DFT results

Formula	System	Functional	Remark	EB(Ir 4f7/2) (EF = 0, calibrated to one experimental line) [eV]	Ir 4f7/2 chemical shift referenced to the substrate's own Ir 4f7/2 line [eV]	Ir 4f7/2 XPS shift due to initial-state effects, measured from the substrate's own peak [eV]	Final-state component of the Ir 4f7/2 CLS (referenced to the substrate line) [eV]
Ir(111) (clean surface)	surface Ir atom (bonded to 9 Ir, and to Cl of the adsorbate; level with the adsorbate-free surface's top heavy atom; one of 6 alike) beside the adsorbed product of the step MoCl4* → MoCl3* + Cl* (earlier: MoCl5 dissociates at its bond to Cl), surface concentration Γ = 0.98 nm⁻²	r²SCAN ΔSCF on r²SCAN+rVV10 geometries	its lab check passed, but had no case like this; the product may have lower forms	60.50	-0.31	-0.35	0.04